Calculations on KBa4Nb3S12 (space group No. 173) with DFT (r2SCAN) yield a formation energy of -1.70 eV atom⁻¹.